Simulation summary

compound	space group	system	theory	result
nickel	No. 225	solute element Ag at the (111)-oriented free surface, Ag_Ni substitution in the A-step edge row, unreconstructed (557) vicinal with 12.0 Å wide terraces, 1 Ag per 7.3 Å of step	RPBE on rescaled PBEsol geometries	atomic magnetic moment of silver 0.0 μ_B
dititanium nitride	No. 136	Ag diffusing interstitially	DFT (r2SCAN)	m_Ag at the TS 0.0 μ_B; relaxation volume ΔV_rel at the transition state 15.8 Å³; shortest Ag-Ti interatomic distance at the saddle point 2.31 Å; shortest Ag-N interatomic distance at the saddle point 2.55 Å